First-principles data

luzonite-type Ga0.75Al0.25As, Al-site W, alloy with ordered site occupancies | r²SCAN (remark: this charge state isn't settled) | nearest-neighbour distance dNN of W (neighbour: As), charge 0: 2.45 angstrom | off-center displacement of W (charge state 0): 0.01 angstrom